Computed values

formula, system, method, result
zinc blende ZnO with Na on 25% of the cation sites and Ga on 25% of the cation sites, "stress-free, one quasi-random Zn24Na12Ga12O48 cell", r²SCAN+rVV10, mean Bader charge of Zn 1.27 e; mean Bader charge of Ga 1.89 e; mean Bader charge of Na 0.85 e; mean Bader charge of O -1.32 e
hexagonal wurtzite ZnS, σ = 0, r²SCAN+rVV10, mean Bader charge of Zn 0.97 e; mean Bader charge of S -0.97 e